{"formula": "MnCoCuGa intermetallic", "sg": "F-43m, no. 216", "xc": "r2SCAN", "plasma frequency [eV]": 6.61, "rms Fermi velocity [×10⁵ m/s]": 7.36, "resistivity times mean free path [×10⁻¹⁶ Ω m²]": 9.81, "spin polarisation of current [%]": 76}
{"formula": "cesium samarium tungsten oxide CsSmW2O8", "sg": "P-3m1, no. 164", "xc": "r2SCAN", "distance to the next valence band [eV]": 0.00}